Calculated properties

RbYbBr3 (Pm-3m); r²SCAN; formation energy per atom: -2.38 eV per atom
Ta2VW3 (P4/mmm); r2SCAN+SOC; formation energy per atom: -0.06 eV per atom
Fe2As2TeSe (P-1); r2SCAN+rVV10 (remark: doubtful: it includes the strain energy of another functional's geometry); formation energy per atom: -0.19 eV per atom
MoV2TiO6 (R3); vdW-DF2 (remark: doubtful: it includes the strain energy of another functional's geometry); formation energy per atom: -2.61 eV per atom
NaRb2P (P63/mmc); DFT-LDA; formation energy per atom: -0.31 eV per atom
CoPtNi2Si4 (I4mm); MS-B86bl (remark: doubtful: it includes the strain energy of another functional's geometry); formation energy per atom: -0.31 eV per atom
InAu2SeS2 (Cc); mBEEF (remark: doubtful: it includes the strain energy of another functional's geometry); formation energy per atom: -0.23 eV per atom
SnAg4Sc5 (P4/mmm); MS2 (remark: doubtful: it includes the strain energy of another functional's geometry); formation energy per atom: -0.37 eV per atom
BiCaCsBr6 (P-31c); r²SCAN; formation energy per atom: -1.75 eV per atom
Ni3NbGe2 (P63/mmc); GGA-PBEsol; formation energy per atom: -0.41 eV per atom
C7H3F2As (P21/m); r2SCAN+D4; formation energy per atom: -0.14 eV per atom
Ni4PtWSi6 (P4mm); r²SCAN; formation energy per atom: -0.35 eV per atom
Sr3ScPt4 (P4/mmm); SevenNet-0 (machine-learned potential); formation energy per atom: -0.85 eV per atom
WNb4B6 (Cmmm); RPA@PBEsol (remark: doubtful: it includes the strain energy of another functional's geometry); formation energy per atom: -0.67 eV per atom
Na5FCl4 (I4/mmm); GGA-PBEsol; formation energy per atom: -1.91 eV per atom
Hg4SeSTe2 (I-4); SevenNet-l3i5 (machine-learned potential); formation energy per atom: -0.15 eV per atom
HfSc2As3 (I4/mmm); PET-OMat-S (machine-learned potential); formation energy per atom: -1.25 eV per atom
B5N2PAs2 (R3m); GGA-PBEsol; formation energy per atom: -0.06 eV per atom
AlGa2N2P (Imm2); GAM; formation energy per atom: -0.14 eV per atom
Ba2LaBiO6 (R-3); MACE-MPA-0+D3(BJ) (machine-learned potential); formation energy per atom: -2.63 eV per atom
GaRhPu (P-62m); optB88-vdW (remark: not the ground state; doubtful: it includes the strain energy of another functional's geometry); formation energy per atom: -0.74 eV per atom
Pd3Pt5 (R-3m); SevenNet-0 (machine-learned potential); formation energy per atom: -0.04 eV per atom
Pd8Pt4TaZr3 (I4/mmm); GGA-PBEsol; formation energy per atom: -0.80 eV per atom
ZrCd3 (Pm-3m); r²SCAN; formation energy per atom: -0.13 eV per atom
SmNiSi (I41md); GGA-PBEsol; formation energy per atom: -0.64 eV per atom
AuRh2 (P-3m1); r²SCAN; formation energy per atom: 0.13 eV per atom
Sc2Se3 (R-3); RPA@r2SCAN; formation energy per atom: -1.91 eV per atom
Al2Li5Ca2 (P4/mmm); optB88-vdW (remark: doubtful: it includes the strain energy of another functional's geometry); formation energy per atom: -0.05 eV per atom
AgTlS2 (R-3m); GGA-PBEsol; formation energy per atom: -0.13 eV per atom
In2Cu4TiSc (I4mm); GGA-PBEsol; formation energy per atom: -0.12 eV per atom
Sc3Sb2Te (P63/mmc); PET-MAD-S 1.6 (machine-learned potential); formation energy per atom: -1.24 eV per atom
PdZrCa2O6 (Fm-3m); GGA-PBEsol; formation energy per atom: -2.35 eV per atom